Simulation summary

Compound & Space group & System & Method & Remark & Result \\
\hline
In2TiF6 & C2/m & - & r²SCAN+U+rVV10 & - & computed monolayer band gap 2.43 eV \\
dicopper trioxide & R-3c, #167 & - & r2SCAN meta-GGA & - & formation energy relative to the convex hull 66 meV per atom; cohesion energy 3.82 eV per atom; volumetric mass density 6.20 g/cm^3 \\
MgH4C4O6(110) slab & C2/c, #15 & top layer H, then O & r2SCAN meta-GGA & - & H surface-atom displacement along the outward normal, referenced to the slab center -0.33 Å \\
Ge3TeSe2 & P3m1, #156 & small hole polaron & r²SCAN+rVV10 & no self-trapped carrier was found & trapping energy E_trap 0.00 eV \\
α-strontium cyanamide & Pnma, #62 & substitutional P impurity at the N site, 4c (0.42, 0.25, 0.32) & r²SCAN with HSE06 band edges & further charges may be stable & E_ZPL (electron capture, initial charge +1) 3.83 eV; lattice reorganization energy λ (e⁻ capture, initial q = +1) 0.80 eV; average phonon energy ⟨ħω⟩ for electron trapping at a defect of charge +1 61 meV; Huang–Rhys factor (lower bound) for electron capture in the +1 charge state 13.1; classical NMP barrier (e⁻ capture, initial charge state +1) 2.87 eV; vertical emission energy for radiative electron capture by the +1 state 3.03 eV \\
YRu2Zn20(111) slab & Fd-3m, #227 & top layer 3 Zn, then 3 Zn and 6 Zn & r2SCAN meta-GGA & - & WF 3.94 eV \\
C2H16N4O18P2U2(01-1) slab & P-1, #2 & top layer O, then OHN, from the bulk band edges & HSE06 hybrid DFT & - & valence band maximum below the vacuum level 8.78 eV \\
columbite-(Fe) (iron(II) niobate) & - & - & r²SCAN+U & - & net magnetization 0.00 μB/atom \\
C-type scandia & - & substitutional N impurity at the O site next to a substitutional Zr impurity at the Sc site & HSE06 hybrid DFT & N_O–Zr_Sc(+5) has rearranged away from the named sites; N_O–Zr_Sc(+5) may not be converged & (5+/3+) defect level above the top of the valence band 1.03 eV; (5+/3+) defect level below the bottom of the conduction band 4.66 eV \\
BaS2 & C2/c & Cl on S's site, in the growth that favours it most & r²SCAN+rVV10 with HSE06 band edges & - & formation energy in the +1 charge state with the Fermi level at the valence band maximum 0.13 eV; formation energy in the 0 charge state with the Fermi level at the valence band maximum 1.56 eV; formation energy in the -1 charge state with the Fermi level at the valence band maximum 3.01 eV \\
Sr5Ti2N6 & C2/c & Li on Sr's site, site 8f at 0.04 0.24 0.0 & DD-RSH-CAM & further charges may be stable & (0/-) defect level above the top of the valence band 0.73 eV; (0/-) defect level below the bottom of the conduction band 2.35 eV \\
Na2ZnS2(010) slab & Ibam, #72 & top layer Na, then S & r2SCAN meta-GGA & - & isotropic surface stress f (tensile positive) 0.6 N/m \\